First-principles data

Pd2GeSi in Pmn21 by DFT-LDA (remark: doubtful: it includes the strain energy of another functional's geometry) → heat of formation -0.6 eV/atom
BiSbSe3, 2D sheet by r2SCAN+rVV10 (remark: doubtful: it includes the strain energy of another functional's geometry) → heat of formation -0.3 eV/atom
GaAlCO in P3m1, trigonal by DFT (PBEsol) → heat of formation -0.8 eV/atom
Au2CuPdIn3Sn in Pmm2, orthorhombic, periodic 3/3 multilayer by PET-OMAD-S (machine-learned potential) → heat of formation -0.2 eV/atom